Crystal	Symmetry	Functional	Formation enthalpy [eV/atom]
SrCaCdF6	P4/nmm	r2SCAN	-3.65
ThMo6S8	R-3	r2SCAN	-1.10
La3Nb3O11	Pnnn	r2SCAN	-3.29
Ba3Ca4H12Br2	P-6	r2SCAN	-0.88
LiNi8Ga3O16	P-4m2	r2SCAN	-1.43
In2PbP2	P6_3/mmc	r²SCAN+rVV10	-0.16
Ta21O25	Cmmm	r2SCAN	-2.28
La3Dy3Cu2Si2S14	P3	r²SCAN+rVV10	-1.85
V3Ni2Si	Fd-3m	r2SCAN	-0.35
KBeB3O6	C222_1	r2SCAN	-2.57
SrBON	P2_1/c	HSE06	-2.04
Cs4AsF3	Cmcm	r²SCAN+rVV10	-2.29
ordered Sn0.125Ge0.75Si0.125	I-42m	r²SCAN+rVV10	0.03
AcAu	Cmcm	r2SCAN	-0.90
Cs2Ag2PdTe3	P2_1/m	r²SCAN+rVV10	-0.62
Sr9Lu2Bi2Se9	C2/m	r2SCAN	-2.05
K2CdGeO4	Pc	HSE06	-1.62
CuInTiS4	P4_122	r²SCAN+rVV10	-1.01
Na2LiTi3As3	P6_3/mcm	r2SCAN	-0.46
SrFe2OS2	Pmmn	r²SCAN+rVV10	-1.50
CsSb	Cmcm	HSE06+D3	-0.51
Mg2ZnO3	Immm	r²SCAN+rVV10	-2.57
MgSc8In22TcS48	R3	r2SCAN	-1.09
CaNi2O2	P-3m1	r2SCAN	-1.38